r2SCAN meta-GGA gives H migration by the interstitial mechanism in V [Im-3m] (at the highest saddle for diffusion in three dimensions, H next to 5 V) (remark: run without spin, though r2SCAN would give the crystal moments) a d_min(H-V) of 1.72 Å, a distance from H to the nearest ideal V lattice site of 1.54 Å and a H jump distance of 1.06 Å.